PBEsol predicts that antisite disorder in Nb3Al (space group Pm-3n) (long-range order parameter 0.75, where 1 is ordered and 0 random) has a root-mean-square displacement of atoms from their ideal lattice positions of 0.05 Å and a peak principal strain w.r.t. the perfect crystal of equal volume, any cell, error up to 2 percentage points of 0.3 %.